Computed values

According to MACE-MPA-0 (machine-learned potential), tetragonal CuHf$_2$Ge in #123 has a bulk modulus of 122 GPa. At the EAM (force field) level, Fe3CoNi2 in P4/mmm shows a bulk modulus of 140 GPa. According to PET-OMat-S (machine-learned potential), hexagonal MoZr$_2$Ta$_2$P$_5$ in #187 has a bulk modulus of 159 GPa. According to DFT (PBEsol), CoNiAgAl in Pmm2 has a bulk modulus of 159 GPa. At the PET-OMat-S (machine-learned potential) level, rhombohedral InAcSe$_2$ in #166 shows a bulk modulus of 32 GPa. At the HISS level, MgHg2ZnTe4 in R3m shows a bulk modulus of 45 GPa. According to DFT (PBEsol), orthorhombic ordered Ag$_5$Si$_{0.5}$Ge$_{0.5}$ in #44 has a bulk modulus of 117 GPa. At the MACE-MPA-0 (machine-learned potential) level, monoclinic Al$_2$Ga$_2$B$_2$Sb$_3$P$_3$ in #5 shows a bulk modulus of 79 GPa.